First-principles data

Calculations on MoTaTi$_{2}$Si$_{4}$ (Pmm2) with rSCAN (remark: doubtful: it includes the strain energy of another functional's geometry) yield an E$_{f}$ of -0.34 eV/atom.

With r²SCAN, we obtain for Ag2ZnPbSe4 (I-4) an E$_{f}$ of -0.36 eV/atom.

With PBEsol, we obtain for In$_{3}$Sb$_{2}$ (P$\bar{3}$m1) an E$_{f}$ of 0.01 eV/atom.

Calculations on Au$_{2}$K$_{6}$SeS$_{3}$ (R3) with PET-OMAD-S (machine-learned potential) yield an E$_{f}$ of -0.96 eV/atom.

Calculations on TaSrO$_{3}$ (Imma) with MACE-MPA-0 (machine-learned potential) yield an E$_{f}$ of -3.02 eV/atom.

Calculations on Zn$_{6}$HgCdSe$_{8}$ (P3m1) with LDA (remark: doubtful: it includes the strain energy of another functional's geometry) yield an E$_{f}$ of -0.50 eV/atom.

With RPA@r2SCAN, we obtain for magnesium hexafluorozirconate (MgZrF$_{6}$) (Fm$\bar{3}$m) an E$_{f}$ of -3.86 eV/atom.

With PBEsol, we obtain for BaSbAuTe$_{3}$ (P2$_{1}$/m) an E$_{f}$ of -0.63 eV/atom.

With r2SCAN+D3(BJ)+SOC, we obtain for ZrSn3S6Te2 (P3m1) an E$_{f}$ of -0.72 eV/atom.

With PBEsol, we obtain for SnInMg$_{2}$Sr (I4mm) an E$_{f}$ of -0.42 eV/atom.

Calculations on CdNi$_{6}$Ta (P4/mmm) with N12 yield an E$_{f}$ of -0.20 eV/atom.

With PET-OMat-S (machine-learned potential), we obtain for Co3Ag2Ru3 (P3m1) (remark: not the ground state) an E$_{f}$ of 0.27 eV/atom.

With PBEsol, we obtain for GaAgPd$_{4}$P (P4/mmm) an E$_{f}$ of -0.48 eV/atom.

Calculations on CuZr$_{4}$Sc (P4/mmm) with HSE06 (remark: doubtful: it includes the strain energy of another functional's geometry) yield an E$_{f}$ of -0.01 eV/atom.

With LDA, we obtain for ZrAgZn (P-6m2) an E$_{f}$ of -0.23 eV/atom.

Calculations on Zn$_{5}$CdSe$_{6}$ (R3m) with vdW-DF2 yield an E$_{f}$ of -0.72 eV/atom.

Calculations on SrCaIr2Fe2Ge4 (C222) with PBEsol (remark: doubtful: it relaxed to a cell whose proportions differ from the given one's by over 8%) yield an E$_{f}$ of -0.49 eV/atom.

Calculations on BaGe$_{2}$I$_{6}$ (R$\bar{3}$m) with r²SCAN (remark: doubtful: it includes the strain energy of another functional's geometry) yield an E$_{f}$ of -0.97 eV/atom.

Calculations on Si$_{2}$GeSn (Cm) with LDA yield an E$_{f}$ of 0.23 eV/atom.

With r2SCAN+D3(BJ), we obtain for Cu$_{2}$AgRh (Fm$\bar{3}$m) an E$_{f}$ of 0.13 eV/atom.

Calculations on W$_{3}$NbTi$_{2}$N$_{6}$ (R3) with PBEsol yield an E$_{f}$ of -1.02 eV/atom.

Calculations on InGa5ScSb7 (R3m) with SG4 yield an E$_{f}$ of -0.07 eV/atom.

With MACE-MPA-0 (machine-learned potential), we obtain for LuBaTe$_{2}$ (R$\bar{3}$m) an E$_{f}$ of -1.47 eV/atom.

Calculations on Heusler MnPd2Ge (Fm-3m) with PBEsol yield an E$_{f}$ of -0.30 eV/atom.

Calculations on GaTi$_{4}$Si (I422) with HSE06 (remark: doubtful: it includes the strain energy of another functional's geometry) yield an E$_{f}$ of -0.54 eV/atom.

With r²SCAN, we obtain for Cs<sub>5</sub>AuSOSe (P4mm, #99) an E$_{f}$ of -1.13 eV/atom.

With PBEsol, we obtain for Cu$_{2}$MgBa (R3m) an E$_{f}$ of 0.01 eV/atom.

Calculations on V$_{2}$Ta$_{2}$CN (P3m1) with HSE06 yield an E$_{f}$ of -0.79 eV/atom.

Calculations on SrZrSi2O7 (C2) with r2SCAN+D3(BJ) yield an E$_{f}$ of -3.36 eV/atom.

With r2SCAN+rVV10, we obtain for GeSnS$_{2}$ (Amm2) an E$_{f}$ of -0.40 eV/atom.

Calculations on Rb2KInBr4 (P2/m) with rMS-RPBEl yield an E$_{f}$ of -1.49 eV/atom.

Calculations on Zn$_{3}$RuY$_{4}$ (P4/mmm) with PET-OMat-S (machine-learned potential) yield an E$_{f}$ of -0.38 eV/atom.